When the magnesium tin selenide Mg4SnSe5 in R-3m is calculated with r2SCAN0, the calculated lowest direct bandgap is 2.909 eV.

We ran DFT (PBEsol) on the Ag-Cu-Pt compound Ag3Cu3Pt in Cmcm and found that its volume per atom is 14.2 Å^3/atom.

When Pb3ZnSTe3 in R3m (cell parameters taken from Cd3ZnSTe3) is calculated with HSE06 hybrid DFT (remark: doubtful: a control may not isolate what it is meant to, or may not be quite as described), the calculated bandgap energy is 0.89 eV.

When C12H12Br2Cl2AuN2 in P-1 is calculated with r2SCAN+D3(BJ), the volume per atom is 12.3 Å^3/atom.

We ran r2SCAN meta-GGA on the gadolinium vanadium oxide GdVO4 in I4_1/amd (+0.5% axial strain in the [110] direction) and found that its electron effective mass is 1.09 mₑ.

We ran r2SCAN meta-GGA on CuZnHgBTe4 in I-4 and found that its E_f is -0.13 eV per atom.

We ran HSE06 hybrid DFT on the indium silver cobalt antimonide In3Ag2Co2Sb3 in P3m1 (-3.6% axial strain in the [1-100] direction) and found that its average DOS within approximately ±0.2 eV of the Fermi level is 0.365 states/eV per atom and its uniaxial stress (tension positive) is -2.141 GPa.

When CsK2AsO4 in I-42m (+1% axial strain in the [110] direction) is calculated with DFT-LDA, the calculated lowest direct bandgap is 3.254 eV.